First-principles data

rev-vdW-DF2//r2SCAN+rVV10 gives the reaction O-AlMe(OiPr)* + H → O-Al(OiPr)* + CH4 (ligand's removal by a hydrogen atom; following O-H* + AlMe2(OiPr) → O-AlMe(OiPr)* + CH4; the grafted Al is bonded to one O and one OH of the surface) on α-cristobalite SiO2(101) surface with a single-silanol density of 4.9 nm⁻² (1.63 nm² surface cell) (remark: not checked against measurements) a transition-state energy relative to the adsorbed state of 0.60 eV, a transition state energy with respect to the isolated reactants of 0.55 eV, a reverse reaction barrier relative to the adsorbed product state of 1.79 eV and an overall energy barrier including desorption (largest rise from any state to a later one) of 0.60 eV.